Computed values

We ran PBEsol Born-Oppenheimer dynamics on the Cd recoil in GaP under −2.2% strain and found that its threshold displacement energy (TDE) is 7.87 eV.

When Tl displaced from its lattice site in GaAs is calculated with VASP (LDA), the threshold displacement energy (TDE) is 12.0 eV, the min. incident e⁻ energy for displacement is 673 keV, the activation energy for return is 0.239 eV and the pair relaxation volume is -3.30 Å3.

We ran our DFT code (PBE, frozen lattice) on the Si recoil in GaP under +2.5% strain and found that its threshold displacement energy (TDE) is 8.74 eV and its activation energy for return is 1.36 eV.

We ran PBEsol Born-Oppenheimer dynamics on Hg knocked out of InP at −2.5% strain and found that its threshold displacement energy (TDE) is 5.83 eV.

When knock-on displacement of germanium in germanium at a strain of −2% is calculated with VASP (LDA), the threshold displacement energy (TDE) is 8.22 eV, the activation energy for return is 0.990 eV and the pair relaxation volume is -10.3 Å3.

We ran VASP (LDA) on Hg knocked out of GaSb at −1% strain and found that its threshold displacement energy (TDE) is 6.71 eV, its min. incident e⁻ energy for displacement is 431 keV, its activation energy for return is 0.169 eV and its pair relaxation volume is -13.8 Å3.

We ran our DFT code (PBE, frozen lattice) on In knocked out of InAs at +2.5% strain and found that its threshold displacement energy (TDE) is 7.33 eV, its min. incident e⁻ energy for displacement is 297 keV, its Frenkel pair energy is 5.84 eV and its activation energy for return is 1.49 eV.

When the Al recoil in GaAs under +0.3% strain is calculated with PBEsol Born-Oppenheimer dynamics, the threshold displacement energy (TDE) is 7.67 eV.

We ran VASP (LDA) on Sn knocked out of SiC and found that its threshold displacement energy (TDE) is 37.5 eV, its min. incident e⁻ energy for displacement is 1020 keV, its activation energy for return is 0.0261 eV and its pair relaxation volume is 16.6 Å3.

We ran PBEsol Born-Oppenheimer dynamics on Tl knocked out of AlAs at −2% strain and found that its threshold displacement energy (TDE) is 9.26 eV.

We ran PBEsol Born-Oppenheimer dynamics on the Hg recoil in GaP under −1.72% strain and found that its threshold displacement energy (TDE) is 6.77 eV.

When the Hg recoil in InSb under −1.1% strain is calculated with VASP (LDA), the threshold displacement energy (TDE) is 5.05 eV, the min. incident e⁻ energy for displacement is 345 keV, the activation energy for return is 0.212 eV and the pair relaxation volume is -24.5 Å3.

When the Cd recoil in GaSb under −1.1% strain is calculated with VASP (LDA), the threshold displacement energy (TDE) is 6.41 eV, the min. incident e⁻ energy for displacement is 261 keV, the activation energy for return is 0.261 eV and the pair relaxation volume is -16.4 Å3.

We ran VASP (LDA) on the Sn recoil in GaSb under −2.5% strain and found that its threshold displacement energy (TDE) is 9.38 eV, its activation energy for return is 0.928 eV and its pair relaxation volume is -17.8 Å3.

We ran PBEsol Born-Oppenheimer dynamics on the Ga recoil in GaP under +0.2% strain and found that its threshold displacement energy (TDE) is 8.64 eV.

When the Tl recoil in InSb under −0.9% strain is calculated with PBEsol Born-Oppenheimer dynamics, the threshold displacement energy (TDE) is 5.57 eV.

When the Al recoil in InP under −1% strain is calculated with VASP (LDA), the threshold displacement energy (TDE) is 8.71 eV, the activation energy for return is 0.647 eV and the pair relaxation volume is -8.44 Å3.

When the Cd recoil in AlP under +0.7% strain is calculated with VASP (LDA), the threshold displacement energy (TDE) is 8.92 eV, the min. incident e⁻ energy for displacement is 342 keV, the Frenkel pair energy is 4.79 eV and the activation energy for return is 0.351 eV.